First-principles data

| Crystal | Space group | System | Method | Result |
|---|---|---|---|---|
| Mo | Im-3m | W on Mo's site at the ⟨100⟩ edge dislocation, Burgers vector ⟨100⟩, line along ⟨011⟩, glide plane (011), one defect per 8.9 Å of line | PBEsol | d_NN(W) in the bulk 2.71 Å; Löwdin atomic charge on W (bulk) 0.13 e |
| Ti | P6_3/mmc, hexagonal | W_Ti at the (0001) I2 stacking fault | r²SCAN | nearest-neighbour distance of W at the site closest to the fault plane 2.858 Å; nearest-neighbor distance of W far from the fault 2.812 Å; defect relaxation volume away from the fault, in the bulk-like region -2.3 Å³ |
| Co | P63/mmc | W on Co's site at the basal ⟨a⟩ edge dislocation, Burgers vector 1/3⟨11-20⟩, line along ⟨1-100⟩, glide plane (0001), one defect per 8.7 Å of line | RPBE | d_NN(W) in the bulk 2.54 Å; Löwdin atomic charge on W (bulk) -0.10 e; Hirshfeld-projected atomic moment of tungsten at a bulk site, away from the dislocation 0.60 μ_B |